DFT results

Crystal & Symmetry & Theory & Result \\
\hline
Sc12FeAl3 & Cmmm & DFT-r2SCAN & shortest Sc–Fe bond length 2.98 Å; Sc–Sc nearest-neighbor distance 2.99 Å; shortest Sc–Al bond length 3.10 Å \\
KNa2ZnF6 & P21/c & DFT-r2SCAN & ρλ product along the least favorable axis 334 ×10⁻¹⁶ Ω m²; spin polarization of the current -100 % \\
SrBi(CO3)2 & #15 & DFT-r2SCAN & magnitude of e²qQ/h at the Bi site 1466 MHz; highest NQR transition frequency for Bi 244 MHz; electric field gradient V_zz at C 3.81 ×10²¹ V/m²; asymmetry parameter of the electric field gradient at C 0.21 \\
Cs2K3TlI6 & #12 & r2SCAN+rVV10 & 6p-projected electron count per Tl site in the occupied bands 0.9; 5p-projected electron count per I site in the occupied bands 5.7; iodine 5p band centre (filled states only, valence band top at zero) -0.84 eV \\
Rb2PtC2 & P-3m1 & DFT-r2SCAN & bulk modulus 40 GPa \\
K2Tl2S3 & #12 & r2SCAN+rVV10 & mean Bader atomic volume of potassium 21.9 Å^3; mean Bader atomic volume of thallium 30.7 Å^3; mean Bader atomic volume of sulfur 34.5 Å^3 \\
Cs3NaAg2As2 & Pm & r2SCAN+rVV10 shifted to the HSE06 gap & calculated excess of the optical onset over the energy gap 0.20 eV; direct absorption edge (α = 10 μm⁻¹) 2.08 eV; direct absorption coefficient at 589 nm 11 per μm; theoretical maximum power conversion efficiency of a 0.5 μm thick solar cell from direct absorption 26.3 % \\
Ba4RhI4 & #12 & r2SCAN+rVV10 & spectral position of the reflectivity minimum 390 nm; reflectance at the local minimum of the reflection spectrum 13 % \\